Calculations on the (100) surface of Nb5V (C2/m) (9.7 Å film) with r²SCAN yield a density of states within about 0.2 eV of the Fermi level of 1.063 states/eV per atom.
Calculations on pyrite-type lead dioxide with HSE06 yield a calculated gap between filled and empty levels of 0.110 eV.
With r²SCAN, we obtain for the (101) facet of TiV3 (P4/nmm, tetragonal) (8.7 Å film) a mean distance to the nearest neighbour of 2.530 Å, a distance between the film's outermost nuclei of 7.731 Å and a shortest distance between two atoms of 2.399 Å.
Calculations on Ni substituting for V (site 2 of 2) in V4AuC2S (P-6m2) (1 in 16) with PBEsol yield a density of states within about 0.4 eV of the Fermi level of 0.684 states/eV per atom.